First-principles data

formula, space group, system, theory, result
Na4Br3Cl, Pm-3m, +1% biaxial strain in the (001) plane, DFT-PBEsol, "hole mass (harmonic mean over directions) 1.018 m_e; energy relative to the unstrained cell 0.335 meV/atom; mean in-plane stress, positive in tension 0.506 GPa"
Ca3SnSe4, No. 47, -, MACE-MPA-0 (machine-learned potential), shear modulus (Hill average) 27.83 GPa; Young's modulus (Hill average) 69.56 GPa; Poisson's ratio (Hill average) 0.250; longitudinal speed of sound in a polycrystal 4.435 km/s; transverse speed of sound in a polycrystal 2.562 km/s; elastic Debye temperature 281.7 K